First-principles data

an N vacancy near the interface of Si3N4 on the polar faces of Al0.25Ga0.75N, 5.3 Å into the amorphous Si3N4 from interface 2, the N face, (000-1), of Al0.25Ga0.75N against Si3N4, at a site bonded to 3 Si by DFT-HSE06 (remark: one site in one model; includes a wider rearrangement of the stack; not converged with the cell's size; this method missed its lab check) → +3/+1 CTL relative to the Al0.25Ga0.75N VBM 2.01 eV, conduction band minimum of Al0.25Ga0.75N minus the (+3/+1) charge transition level 1.71 eV, +3/+1 trap level above the valence band edge of amorphous Si3N4 1.31 eV, trap depth below the conduction band of amorphous Si3N4, +3/+1 transition 3.13 eV
an O vacancy near the interface of Al2O3 on Al0.25Ga0.75N(0001), 1.1 Å into the amorphous Al2O3 from interface 2, the N face, (000-1), of Al0.25Ga0.75N against Al2O3, at a site bonded to 3 Al by DFT-HSE06 (remark: one site in one model; a metastable level; the defect moves or rebonds away from this site; this method missed its lab check) → +1/0 CTL relative to the Al0.25Ga0.75N VBM 1.52 eV, conduction band minimum of Al0.25Ga0.75N minus the (+1/0) charge transition level 2.20 eV, +1/0 trap level above the valence band edge of amorphous Al2O3 2.45 eV, trap depth below the conduction band of amorphous Al2O3, +1/0 transition 2.98 eV